crystal & symmetry & functional & mean Co spin magnetic moment including the spin polarization it induces [μB] \\
\hline
WCoSi & Pnma, no. 62 & r²SCAN & 0.28 \\